DFT results

compound  space group  method  result
Cd3 Mg1 S6 Zn2  P3m1  DFT-PBEsol  c13 45.99 GPa; c33 116.3 GPa; c44 17.26 GPa; VRH Poisson's ratio 0.356; longitudinal sound velocity vl (polycrystalline) 4.692 km/s; transverse sound velocity vt of the polycrystalline aggregate 2.221 km/s
L10 PtHg  -  DFT-r2SCAN  c13 143.3 GPa; c33 199.2 GPa; c44 36.81 GPa; VRH Poisson's ratio 0.400; longitudinal sound velocity vl (polycrystalline) 3.354 km/s; transverse sound velocity vt of the polycrystalline aggregate 1.369 km/s
Hf4 S7 Se1  R3m  DFT-PBE  c13 18.90 GPa; c33 91.94 GPa; c44 26.69 GPa; VRH Poisson's ratio 0.221; longitudinal sound velocity vl (polycrystalline) 3.683 km/s; transverse sound velocity vt of the polycrystalline aggregate 2.203 km/s
Al4Se3S  P3m1  PBE+D3(BJ)  c13 10.21 GPa; c33 35.66 GPa; c44 9.11 GPa; VRH Poisson's ratio 0.248
Cd4SeTe3  P-4m2  DFT-PBEsol  c13 38.10 GPa; c33 53.93 GPa; c44 20.21 GPa; VRH Poisson's ratio 0.352; longitudinal sound velocity vl (polycrystalline) 3.308 km/s; transverse sound velocity vt of the polycrystalline aggregate 1.581 km/s
Al1 C2 Hf1  P4/mmm  DFT-PBE  c13 109.5 GPa; c33 344.1 GPa; c44 82.00 GPa; VRH Poisson's ratio 0.272; longitudinal sound velocity vl (polycrystalline) 6.435 km/s; transverse sound velocity vt of the polycrystalline aggregate 3.599 km/s
Br2 Cs1 H2 Rb3  I4/mmm  DFT-PBE  c13 4.13 GPa; c33 24.95 GPa; c44 4.49 GPa; VRH Poisson's ratio 0.259; longitudinal sound velocity vl (polycrystalline) 2.626 km/s; transverse sound velocity vt of the polycrystalline aggregate 1.498 km/s
C2 Ge1 Si1  P3m1  DFT-PBEsol  c13 55.35 GPa; c33 502.5 GPa; c44 141.9 GPa